Computed values

| Formula | Symmetry | Functional | Result |
|---|---|---|---|
| Pb3Ge12Si | R3m | r²SCAN | density of states within about 0.4 eV of the Fermi level 0.097 states/eV per atom |
| ZnGa3 | Cmmm | GGA-PBEsol | volume 16.9 Å³ per atom |